First-principles data

With DFT (PBEsol), we obtain for a neutral Ga-on-Bi antisite in Ga₂BiSbO₈ in Cmmm, No. 65 (48-atom simulation cell) (remark: doubtful) a total magnetization of the cell of 0.300 μB and a highest spin magnetic moment among all atomic sites of 0.131 μB.